Simulation summary

alpha-Bi2Rh was studied in r2SCAN, where its ρλ along the worst axis equals 121 ×10⁻¹⁶ Ω m².